Computed values

F-43m BP host with carbon incorporated at 1.56% of the phosphorus lattice positions (6.7×10²⁰ cm⁻³), without spin-orbit coupling, periodic arrangement of neutral dopant atoms, undoped bulk r2SCAN cell dimensions by HSE06 on r²SCAN geometries (remark: not checked against measurements) → scattering potential of the dopant for valence band holes (product of cell volume and r.m.s. matrix element, wave vector change 0.60 Å⁻¹, 0.33 eV from the band edge) 16 eV Å³
F-43m ZnSe host with lithium incorporated at 3.12% of the zinc lattice positions (6.9×10²⁰ cm⁻³), without spin-orbit coupling, periodic arrangement of neutral dopant atoms, undoped bulk r2SCAN cell dimensions by LAK on r²SCAN geometries (remark: not checked against measurements) → scattering potential of the dopant for valence band holes (product of cell volume and r.m.s. matrix element, wave vector change 0.55 Å⁻¹, 0.19 eV from the band edge) 4 eV Å³
AlSb (F-43m) with Mg on 3.12% of the Al sites (5.4×10²⁰ cm⁻³), periodic array of neutral dopants, at the undoped r2SCAN+rVV10 lattice, no spin-orbit coupling by DFT-r2SCAN (remark: not checked against measurements) → scattering potential of the dopant for valence band holes (product of cell volume and r.m.s. matrix element, wave vector change 0.51 Å⁻¹, 0.21 eV from the band edge) 63 eV Å³
AlP (F-43m) with Be on 3.12% of the Al sites (7.6×10²⁰ cm⁻³), periodic array of neutral dopants, at the undoped r2SCAN lattice, no spin-orbit coupling by TASK on r²SCAN geometries (remark: not checked against measurements) → scattering potential of the dopant for valence band holes (product of cell volume and r.m.s. matrix element, wave vector change 0.57 Å⁻¹, 0.15 eV from the band edge) 34 eV Å³
F-43m GaP host with zinc incorporated at 3.12% of the gallium lattice positions (7.7×10²⁰ cm⁻³), without spin-orbit coupling, periodic arrangement of neutral dopant atoms, undoped bulk r2SCAN cell dimensions by LAK on r²SCAN geometries (remark: not checked against measurements) → scattering potential of the dopant for valence band holes (product of cell volume and r.m.s. matrix element, wave vector change 0.58 Å⁻¹, 0.27 eV from the band edge) 51 eV Å³
GaSb (F-43m) with 6.25% of the Ga atoms replaced by Be (1.1×10²¹ cm⁻³), periodic dopant array, charge state q = 0, cell fixed to the undoped r2SCAN+rVV10 lattice, no SOC by HSE06 on r²SCAN geometries (remark: not checked against measurements) → scattering potential of the dopant for valence band holes (product of cell volume and r.m.s. matrix element, wave vector change 0.73 Å⁻¹, 0.32 eV from the band edge) 15 eV Å³
zinc-doped InAlP$_{2}$ (P-4m2) containing 6.8×10²⁰ cm⁻³ of substitutional Zn_Al (6.25% of that sublattice), ordered alloy supercell, periodic charge-neutral doping, pristine r2SCAN lattice constants, SOC not included by DFT-r2SCAN (remark: not checked against measurements) → scattering potential of the dopant for valence band holes (product of cell volume and r.m.s. matrix element, wave vector change 0.55 Å⁻¹, 0.19 eV from the band edge) 42 eV Å³
F-43m InSb host with magnesium incorporated at 3.12% of the indium lattice positions (4.5×10²⁰ cm⁻³), periodic dopant array, charge state q = 0, cell fixed to the undoped r2SCAN+rVV10 lattice, no SOC by TASK on r²SCAN geometries (remark: not checked against measurements) → scattering potential of the dopant for valence band holes (product of cell volume and r.m.s. matrix element, wave vector change 0.48 Å⁻¹, 0.25 eV from the band edge) 19 eV Å³
F-43m GaSb host with magnesium incorporated at 3.12% of the gallium lattice positions (5.5×10²⁰ cm⁻³), periodic dopant array, charge state q = 0, cell fixed to the undoped r2SCAN+rVV10 lattice, no SOC by LAK on r²SCAN geometries (remark: not checked against measurements) → scattering potential of the dopant for valence band holes (product of cell volume and r.m.s. matrix element, wave vector change 0.52 Å⁻¹, 0.30 eV from the band edge) 51 eV Å³
Ge (Fd-3m) doped with 1.56 at.% substitutional Zn (6.8×10²⁰ cm⁻³), neutral dopants arranged periodically, fixed undoped r2SCAN cell, without spin-orbit interaction, E$_{c}$ evaluated at L by LAK on r²SCAN geometries (remark: not checked against measurements) → scattering potential of the dopant for valence band holes (product of cell volume and r.m.s. matrix element, wave vector change 0.55 Å⁻¹, 0.38 eV from the band edge) 130 eV Å³
GaSb (F-43m) with C on 6.25% of the Sb sites (1.1×10²¹ cm⁻³), periodic array of neutral dopants, at the undoped r2SCAN+rVV10 lattice, no spin-orbit coupling by LAK on r²SCAN geometries (remark: not checked against measurements) → scattering potential of the dopant for valence band holes (product of cell volume and r.m.s. matrix element, wave vector change 0.73 Å⁻¹, 0.32 eV from the band edge) 120 eV Å³